[PBEsol] monoclinic NaLa2TaO6 (space group P2_1/c), -1.6% isotropic strain within the (010) plane: εs = 25.9
[r2SCAN+D3(BJ)] tetragonal Cs2GeCl5I (space group I4mm), +1.5% isotropic strain within the (110) plane: εs = 6.2
[PBEsol] tetragonal GaAl2P2Sb (space group I-4m2) (remark: doubtful): εs = 13.0
[PBEsol] cubic NaYRuH6 (space group F-43m), -0.8% isotropic strain within the (111) plane: εs = 12.0
[LDA] AlSiCN (space group P3m1), -1.2% biaxial strain in the (0001) plane: εs = 9.7
[r²SCAN] orthorhombic Ba2SrO3 (space group Cmcm), P = 1.5 GPa: εs = 18.3
[r²SCAN] Ag2AlBS4 (space group I-4): εs = 8.5
[r²SCAN] monoclinic Sr4Br3Cl5 (space group Pm): εs = 5.9
[r²SCAN] tetragonal Ba2ZrSnN4 (space group I-4): εs = 17.5
[r²SCAN] monoclinic CsRbMg3SiAs4 (space group P2), [010], [100] shear strain component = +4.5%: εs = 12.0
[N12] orthorhombic Li2SOH2 (space group Pmn2_1): εs = 6.5
[PBEsol] cubic MgZnGa4O8 (space group F-43m): εs = 10.6
[PBEsol] β-RbSiH3: εs = 7.0
[PBEsol] LiNbO3-type ZnTiO3 (space group R3c), -4.5% uniaxial strain along [0001]: εs = 43.6; vs lab value: unstrained ZnTiO3 (ilmenite, R-3): static permittivity 21 (ceramic, microwave, about 10 GHz)
[r²SCAN] Rb2SeBr4 (space group I4/mmm): εs = 6.6
[PBEsol] SrAlInSnO6 (space group R3), +1% biaxial strain in the (11-20) plane: εs = 9.9
[PBEsol] tetragonal AgAlSiSe4 (space group I-4), under uniaxial strain of +1% in the [001] direction: εs = 9.8
[PBEsol] monoclinic Li2LuBiTe4 (space group P2/m): εs = 37.4
[PBEsol] trigonal YAlP2 (space group P3m1): εs = 12.5
[PBEsol] monoclinic SiO2 (space group Cc), -0.8% isotropic strain within the (010) plane: εs = 4.0; vs lab value: unstrained SiO2 (amorphous, quartz glass): static permittivity 3.8
[r²SCAN] trigonal BaCu2GeS4 (space group P3_121), P = 3 GPa: εs = 9.9
[PBEsol] rhombohedral Li5HF4 (space group R-3m), +3% isotropic strain within the (0001) plane: εs = 11.9
[r2SCAN+D3(BJ)] CdSnO3 (space group P21/m), -1.5% uniaxial strain along [010]: εs = 9.2
[SG4] monoclinic BeZnTeS (space group Pm) (remark: doubtful): εs = 9.9